We ran TASK on a Si dangling bond (backed by three Si, a centre of the Pb family) with added S near the interface of (001) silicon with a Si₄O₅N₂ overlayer (0.9 Å into the Si from interface 1) (remark: one site in one model; a lower structure may be missing; the passivant also bonds to other atoms; a nearby site is lower; a lower state of another sort isn't counted; includes a wider rearrangement of the stack; the same calculation in HSE06 missed its lab check) and found that its Et − Ev (+1/-1), Si is 0.77 eV.

We ran HSE06 on a silicon vacancy (V_Si) in the vicinity of the Si(001)-Si₃N₄ interface (3.8 Å into the Si from interface 1) (remark: one site in one model; the defect moves or rebonds away from this site; includes a wider rearrangement of the stack; this method missed its lab check) and found that its Et − Ev (+2/0), Si is 0.15 eV.

We ran TASK on an O vacancy near the interface in HfO₂/SiO₂/Si(001) (1.3 Å into the amorphous SiO2 from interface 4, the lower (001) face of Si against SiO2, at a site bonded to 2 Si) (remark: one site in one model; one charge is only metastable; the same calculation in HSE06 missed its lab check) and found that its Et − Ev (+2/+1), Si is -0.14 eV, its Et − Ev (+2/0), Si is -0.75 eV and its Et − Ev (+1/0), Si is -1.35 eV.

When H_i close to the Si(110)–SiO₂ boundary (0.1 Å into the Si from interface 2, bonded to 2 Si at charge +1, bonded to 1 Si at charge -1) is calculated with r²SCAN (remark: one site in one model; a metastable level in HSE06; the same calculation in HSE06 missed its lab check), the Et − Ev (0/-1), Si is 0.35 eV.

When an O vacancy near the interface of Al2O3 on Si(001) (5.4 Å into the amorphous Al2O3 from interface 1, the upper (001) face of Si against Al2O3, at a site bonded to 4 Al) is calculated with HSE06 (remark: one site in one model; a metastable level; this method missed its lab check), the Et − Ev (+1/0), Si is 1.06 eV, the EC − Et (+1/0, Si) is 0.07 eV, the (+1/0) charge transition level above the a-Al₂O₃ VBM is 3.68 eV and the CTL (+1/0) depth below the a-Al₂O₃ CBM is 1.76 eV.

We ran HSE06 on an O vacancy near the interface of Si2N2O on Si(001) (1.8 Å into the amorphous Si2N2O from interface 2, at a site bonded to 2 Si) (remark: one site in one model; a lower state of another sort isn't counted; this method missed its lab check) and found that its Et − Ev (+2/+1), Si is 0.03 eV, its EC − Et (+2/+1, Si) is 1.09 eV, its (+2/+1) charge transition level above the a-Si₂N₂O VBM is 1.75 eV, its CTL (+2/+1) depth below the a-Si₂N₂O CBM is 3.26 eV, its Et − Ev (+1/0), Si is 0.56 eV and its EC − Et (+1/0, Si) is 0.56 eV.

We ran HSE06 on a silicon vacancy (V_Si) in the vicinity of the Si(001)-HfO₂ interface (4.6 Å into the Si from interface 1, the upper (001) face of Si against HfO2, at a site bonded to 4 Si) (remark: one site in one model; the defect moves or rebonds away from this site; not converged with the cell's size; this method missed its lab check) and found that its Et − Ev (0/-1), Si is 0.98 eV, its EC − Et (0/-1, Si) is 0.15 eV, its (0/-1) charge transition level above the a-HfO₂ VBM is 3.20 eV and its CTL (0/-1) depth below the a-HfO₂ CBM is 2.35 eV.

We ran HSE06 on interstitial H near the interfaces of the Si(001)/SiO₂/Hf₀.₅Zr₀.₅O₂ stack (1.0 Å into the Si from interface 1, the upper (001) face of Si against SiO2, bonded to 2 Si at charge +1, bonded to 1 Si at charge -1) (remark: one site in one model; a metastable level; a lower state of another sort isn't counted; not converged with the cell's size; its depth differs with its charge; this method missed its lab check) and found that its Et − Ev (0/-1), Si is 0.39 eV, its EC − Et (0/-1, Si) is 0.74 eV, its (0/-1) charge transition level above the a-SiO₂ VBM is 4.36 eV, its CTL (0/-1) depth below the a-SiO₂ CBM is 3.12 eV, its (0/-1) charge transition level above the a-Hf₀.₅Zr₀.₅O₂ VBM is 3.49 eV and its CTL (0/-1) depth below the a-Hf₀.₅Zr₀.₅O₂ CBM is 1.81 eV.

When dangling bond on a silicon atom with two Si and one O nearest neighbors, in the vicinity of the interface of the Si(001)/SiO₂/Al₂O₃ stack (0.6 Å into the Si from interface 1, the upper (001) face of Si against SiO2) is calculated with TASK (remark: one site in one model; one charge is only metastable; the same calculation in HSE06 failed its lab check), the Et − Ev (+1/0), Si is -0.15 eV.